Q: What does PBEsol ΔSCF on r²SCAN+rVV10 geometries give for a surface Si atom (bonded to 2 Si, and to O of the adsorbate; 0.5 Å below the adsorbate-free surface's top heavy atom) beside reacted N2O (split into N2 (with no bond to the surface) and O (on Si)) on unpassivated silicon (100) in the p(2×2) tilted-dimer structure (θ = 0.85 nm⁻²) (remark: other products may be lower; less sure, as electrons probably drifted into a level that the hole pulls down)?
A: The Si 2p3/2 core ionization energy (relative to the vacuum level of the surface with no adsorbate, calibrated using one experimental peak) is 105.38 eV and the Si 2p3/2 binding energy shift relative to the substrate peak is 1.04 eV.